Simulation summary

KBiTi2O6 (space group Pmm2) was studied in GGA-PBE, where its formation energy per atom equals -2.48 eV per atom. YLuO3 (space group P2_1/m) was studied in r²SCAN, where its harmonic average of the effective mass of holes over crystal directions equals 0.887 mₑ.